Computed values

Calculations on CuN₃ [I4₁/amd, no. 141] (under an applied pressure of 2 GPa) with MS2 yield a calculated VBM–CBM gap of 0.91 eV. Experimentally, CuN3 (I41/a) at ambient pressure has a band gap of 4.17 eV.

With r²SCAN, we obtain for Pd₇Al [I4/mmm, no. 139] (biaxially strained by +1.6% in the (001) plane) a density of states N(E) averaged over approximately EF ± 0.2 eV of 1.078 states/eV per atom and an average in-plane stress (σxx + σyy)/2 (tensile > 0) of 1.797 GPa.

Calculations on zinc-blende MgTe (under an applied pressure of 1.5 GPa) with BLYP yield an electron effective mass m* of 0.18 m_0.

Calculations on ZrIrAs [P4̄3m, no. 215] with r²SCAN yield a density of states N(E) averaged over approximately EF ± 0.4 eV of 0.517 states/eV per atom and a ΔE relative to the F4̄3m configuration of 438.4 meV atom⁻¹.

With BEEF-vdW, we obtain for Pb₂GeO₄ [I4/mmm, no. 139] an energy at which optical absorption first reaches 10 per micrometre of 2.707 eV, an optical reflectance for 589 nm light of 24.00 %, a 589 nm refractive index of 2.921, an optical constant k at λ = 589 nm of 0.000, a 193 nm refractive index of 2.309 and an optical constant k at λ = 193 nm of 2.099.

With r²SCAN0, we obtain for MoPO₄ [Cmcm, no. 63] (under an applied pressure of 15 GPa) (remark: not the ground state) a net magnetic moment μ of 0.50 μB/atom.

Calculations on Au₂GaPb₂ [Cmc2₁, no. 36] (uniaxial [100] strain of -2.25%) with GGA-PBEsol yield a density of states N(E) averaged over approximately EF ± 0.2 eV of 0.314 states/eV per atom, a strain energy of 1.864 meV atom⁻¹ and a longitudinal stress in uniaxial tension (+) or compression (−) of -1.068 GPa.

With WC, we obtain for YMnCuSb₂ [I4̄m2, no. 119] (remark: not the ground state) a cell volume per atom of 20.7 A^3/atom.